SnCdRb$_{2}$Te$_{4}$ in No. 121 was studied in a model fitted to full electron-phonon transport (PBEsol, on bands fitted to HSE06's, with spin-orbit coupling), where its best power factor with electrons, as a mean over directions, by a model fitted to full matrix elements equals 4.4 μW/(cm K²). Ni$_{5}$Fe$_{4}$ in No. 123 (double counting: fixed, bands: r2scan, kelvin: 600, wavelength: 5000) was studied in r²SCAN+DMFT at 600 K with a fixed double counting, paramagnetic, from the conductivity under 0.5 eV, where its plasma energy of the conductivity under 0.5 eV by DMFT equals 5.16 eV. Fe$_{2}$Sr$_{3}$O$_{5}$ in No. 71 was studied in a learned potential, harmonic, on a structure that the potential relaxed and DFT didn't, where its lowest optical phonon at Γ (negative if imaginary) by a learned potential equals 84 cm⁻¹, its highest phonon at Γ without the LO shift by a learned potential equals 551 cm⁻¹, its lowest phonon among the waves that double the cell (negative if imaginary) by a learned potential equals 44 cm⁻¹, its most imaginary phonon (negative, or 0 if there is none) by a learned potential equals 0 cm⁻¹, its top of the phonon spectrum by a learned potential equals 645 cm⁻¹ and its mean phonon frequency by a learned potential equals 266 cm⁻¹. Within r2SCAN, BaMg2Sb2 in P-3m1 is found to have a shear modulus of 27 GPa and a Young's modulus of 67 GPa.